DFT results

- ZrCoZnAl (F$\bar{4}$3m, no. 216): r²SCAN Bader volume averaged over Zr sites 13.8 Å^3, Bader volume averaged over Co sites 18.5 Å^3, Bader volume averaged over Zn sites 16.7 Å^3, Bader volume averaged over Al sites 10.8 Å^3
- Sc$_4$CoRh$_2$ (R$\bar{3}$m, no. 166): r²SCAN V$_{zz}$(Co) 0.43 ×10²¹ V/m², asymmetry parameter of the electric field gradient at Co 0.44, size of the Co NMR quadrupolar coupling C$_Q$ 4.32 MHz, highest NQR transition frequency for Co 0.907 MHz
- Sr$_7$Al$_{10}$ (R$\bar{3}$m, no. 166): r²SCAN avg. Bader charge (Sr) 1.21 e, avg. Bader charge (Al) -0.85 e
- RbUO2(NO3)3 (R-3c): r2SCAN shifted to the HSE06 gap ordinary refractive index at 589 nm 1.73, n (E ∥ c, λ = 589 nm) 1.56
- C$_8$H$_5$ClIN$_3$ (Pna2$_1$, no. 33): r2SCAN+rVV10 avg. Bader charge (C) 0.16 e, avg. Bader charge (H) 0.10 e, avg. Bader charge (N) -0.60 e, avg. Bader charge (I) 0.26 e, avg. Bader charge (Cl) -0.26 e
- MgCu$_4$Si$_2$ (R$\bar{3}$m, no. 166): r²SCAN avg. Bader charge (Mg) 1.64 e, avg. Bader charge (Cu) -0.24 e, avg. Bader charge (Si) -0.33 e
- AlTiTaO$_6$ (P$\bar{3}$1c, no. 163): HSE06 theoretical energy band gap 4.0 eV
- BaOsGa$_3$ (Pm$\bar{3}$m, no. 221): r²SCAN Bader volume averaged over Ba sites 27.5 Å^3, Bader volume averaged over Os sites 24.7 Å^3, Bader volume averaged over Ga sites 20.6 Å^3